DFT results

Co [Fm-3m, cubic], N adatom on the (111) surface, unreconstructed, with the B step (close-packed, with a triangular microfacet), on the vicinal (332) surface with terraces 11.3 Å wide, one N per 7.3 Å of step, with N at the step, in an hcp hollow, bonded to 1 Co of the step's edge and 2 Co of the terrace / DFT-PBEsol (remark: not checked against measurements; on a coarse k-mesh; may be a saddle) / energy relative to the most stable step site: 0.22 eV